Calculated properties

| Crystal | Symmetry | Case | Theory | Remark | E<sub>vac</sub> − E<sub>CBM</sub> [eV] |
|---|---|---|---|---|---|
| GeBiSbSe<sub>4</sub> | R3m, #160 | ultrathin sheet, 1-layer | r2SCAN+rVV10 | doubtful | 5.65 |